At the r²SCAN level, the intermetallic Be6NiZn(11-20) surface (R-3m) (5.5 Å film) shows a vacuum work function of 5.03 eV.

At the HSE06+D3(BJ) level, a sheet of HfTaSe (P4/nmm) (2 layers) shows a vacuum work function of 4.01 eV.

At the GGA-PBEsol level, the (10-10) surface of CsMo3S3 (P63/m) (8.0 Å film) shows a vacuum work function of 2.73 eV.

At the r²SCAN level, the (100) surface of YZn2Ga2 (P4/nmm) (4.1 Å film) shows a vacuum work function of 4.02 eV.

According to GGA-PBEsol, a (110) film of Hf2Au3Cu (about 7 Å thick) has a vacuum work function of 4.48 eV.

According to SCAN+rVV10, the intermetallic Ag2Cu3(10-11) surface (R-3m) (9.4 Å film) has a vacuum work function of 4.41 eV.

At the r²SCAN level, the (010) face of lanthanum bismuth selenide La6BiSe5 (C2/m) (13.0 Å film) shows a vacuum work function of 2.22 eV.

According to GGA-PBEsol, the (001) surface of Ta5Ru6Ni (Immm) (6.4 Å film) has a vacuum work function of 4.87 eV.

According to BLYP, the intermetallic MoCo3Al2(101) surface (P4/mmm) (7.9 Å film) has a vacuum work function of 3.52 eV.

According to GGA-PBEsol, the intermetallic Rh3Co4(11-20) surface (R3m) (6.5 Å film) has a vacuum work function of 4.56 eV.

At the GGA-PBEsol level, the intermetallic Sc3Ir2Co(10-10) surface (P-3m1) (3.9 Å film) shows a vacuum work function of 2.56 eV.

According to HSE03, the intermetallic Mg3Pd4Al2(10-11) surface (P-3m1) (10.3 Å film) has a vacuum work function of 3.93 eV.